Simulation summary

Compound & Symmetry & Case & Theory & Remark & Electron affinity χ [eV] \\
\hline
InSiTeS2 & - & sheet & HSEsol & - & 4.17 \\
Mo4S5Se2Te & - & sheet & r²SCAN & doubtful & 3.92 \\
MgCN$_{2}$ & - & (11-20) slab, about 8 Å thick, with Zn for the outermost Mg & LDA & - & 3.07 \\
ordered In$_{0.5}$Al$_{0.5}$Se & C2/c, #15 & (001)-oriented surface, 9.8 Å film & HSE06 & - & 3.43 \\
GeAsSe & - & P substituting for As in a sheet, 1 in 12 & LDA & - & 4.25 \\
hexagonal YH$_{3}$O$_{3}$ & P6$_{3}$/m, #176 & (0001)-oriented surface, 3.5 Å film & HSE12s & - & 1.07 \\
CuYCaTe$_{3}$ & P2$_{1}$/m, #11 & (010)-oriented surface, 4.2 Å film & HSE12s & - & 3.28 \\
AsP & P21/m & sheet, 1 layer & vdW-DF2 & - & 4.06 \\
Ba2NF & R-3m & (10-10) surface, 3.4 Å film & r2SCAN+D3(BJ) & - & 1.42 \\
CaCsSbCl$_{6}$ & P312, #149 & (11-20)-oriented surface, 14.0 Å film & PBEsol+D3(BJ) & - & 3.38 \\
BiAgSr & P6$_{3}$mc, #186 & (11-20)-oriented surface, 7.3 Å film & HISS & - & 3.64 \\
ordered GaTe$_{0.5}$S$_{0.5}$ & C2/m, #12 & nanosheet, 2 layers & r2SCAN+D3(BJ) & - & 4.03 \\
H$_{2}$Cd$_{2}$O$_{3}$ & P-3m1, #164 & nanosheet, 1 layer & r²SCAN & - & 2.46 \\
Sn$_{4}$GeS$_{5}$Se$_{5}$ & Cm, #8 & nanosheet, 1 layer & rVV10 & doubtful & 5.90 \\
Si$_{2}$CGe & C2, #5 & (100)-oriented surface, 17.2 Å film & LDA & - & 4.87 \\
GeO & - & nanosheet & MGGAC & - & 3.02 \\
ilmenite-type ZnSiO$_{3}$ & - & (11-20)-oriented surface, 4.8 Å film & LDA & - & 4.46 \\
Pb$_{3}$MgS$_{3}$Se & Cm, #8 & (010)-oriented surface, 4.1 Å film & HISS & - & 2.65 \\
SnYCsCl$_{6}$ & P312, #149 & (11-20)-oriented surface, 10.8 Å film & LDA & - & 3.00 \\
Ca4BiTe2Br & I4/mmm & (100) surface, 12.5 Å film & HSE06 & - & 2.48 \\
In3Al2Sb5 & Imm2 & (100) surface, 9.0 Å film & PBEsol & - & 4.01 \\
InGeI$_{3}$ & Cmcm, #63 & (110)-oriented surface, 4.1 Å film & vdW-DF3-opt1 & doubtful: the cell's symmetry or starting geometry may have kept it from a lower structure & 4.91 \\
Al2AsSb & Pmc21 & (010) surface, 7.2 Å film & r²SCAN & - & 3.90 \\
Bi$_{2}$Sb$_{2}$STe$_{5}$ & Cm, #8 & nanosheet, 1 layer & SCAN & - & 4.44 \\
CdMg$_{2}$S$_{3}$ & Fdd2, #43 & (010)-oriented surface, 18.1 Å film & r²SCAN & - & 3.50 \\
Sn$_{2}$TiS$_{6}$ & - & nanosheet & TM & - & 6.15 \\
Pb$_{3}$MgS$_{4}$ & R-3m, #166 & (11-20)-oriented surface, 6.1 Å film & HISS & - & 4.17 \\
Al$_{2}$SrTe$_{4}$ & P4/nbm, #125 & (101)-oriented surface, 7.7 Å film & r2SCAN+rVV10 & - & 3.47 \\
β-GaAgO$_{2}$ & - & (100)-oriented surface, 10.9 Å film & r²SCAN & - & 5.16 \\
Sc2Zr2O7 & C2/m & (010) surface, 4.4 Å film & HLE17 & - & 4.06 \\
CdBaOS & P6$_{3}$mc, #186 & (11-20)-oriented surface, 4.2 Å film & r2SCAN+D3(BJ) & - & 1.88 \\
Os$_{2}$SrO$_{6}$ & P-31m, #162 & (10-11)-oriented surface, 6.8 Å film & r2SCAN+D3(BJ) & - & 3.87 \\